compound & symmetry & system & theory & remark & result \\
\hline
Mg2CdS2Se & Cmc21 & (010) surface, 10.7 Å film & hybrid DFT (HSE06) & - & EA 3.41 eV \\
WMoRh$_2$ & Pmm2 & - & HISS & - & DOS near E$_F$ (about ±0.4 eV) 0.620 states/eV per atom \\
CdHg2Te3 & Cc & (010) surface, 20.7 Å film & PBEsol+D3 & doubtful: it includes the strain energy of another functional's geometry & E$_{surf}$ 0.38 J/m² \\
La$_6$AgAu$_3$ & Amm2 & - & MACE-MPA-0 (machine-learned potential) & - & formation energy per atom -0.52 eV atom⁻¹ \\
La2NiGaO6 & C2/m & neutral O vacancy (site 2 of 2), 40-atom cell & DFT (r2SCAN) & - & theoretical widest DOS gap near the Fermi level E$_F$ 0.261 eV; theoretical energy of the lowest unoccupied state relative to the highest occupied state 0.206 eV \\
Ba$_2$CaCr$_2$O$_6$ & I4/mmm & neutral Vac$_{Ba}$, 44-atom cell, from the pure elements & SOGGA & doubtful: it includes the strain energy of another functional's geometry & formation enthalpy 4.37 eV \\
Hf$_6$In$_2$N (0001) surface & P$\bar{3}$m1 & 10.2 Å film & DFT (r2SCAN) & - & E$_{surf}$ 1.88 J/m² \\
Ba2Ga3Si & P-6m2 & (11-20) surface, 6.5 Å film & GAM & doubtful: it includes the strain energy of another functional's geometry & E$_{surf}$ 0.56 J/m² \\
Ta$_3$Ag$_2$ (110) surface & I4/mmm & 7.1 Å film & r2SCAN+SOC & - & WF 4.57 eV \\
La$_2$Sc$_2$N$_2$O$_3$ & Cm & - & mBEEF & doubtful: it includes the strain energy of another functional's geometry & formation energy per atom -2.68 eV atom⁻¹ \\
Mn$_2$FeAl & P4mm & Ni$_{Mn}$ (next to 4 Al and 8 Mn), 1 in 16 & DFT (PBEsol) & doubtful & ΔE$_{sub}$ -0.37 eV \\
TiVMoCo & F-43m & (110) surface, 8.4 Å film & HISS & - & DOS near E$_F$ (about ±0.2 eV) 0.476 states/eV per atom \\
Ra2TeF2 & I4/mmm & (100) surface, 4.4 Å film & hybrid DFT (HSE06) & - & EA 1.47 eV \\
InGa$_2$Te$_3$ & C2/m & ultrathin sheet, 1 layer & HSE06+D3 & - & mean nearest-neighbour (NN) spacing 2.617 Å; vertical distance between the top and bottom atoms 5.749 Å; cell parameter a 4.150 Å; lattice constant b 23.96 Å \\
Sc$_2$Rh$_5$B$_2$Si & P4/mbm & - & AM05 & - & DOS near E$_F$ (about ±0.4 eV) 0.276 states/eV per atom \\
In4P3Sb & R3m & - & DFT (r2SCAN) & - & mean atomic volume 28.0 Å3/atom \\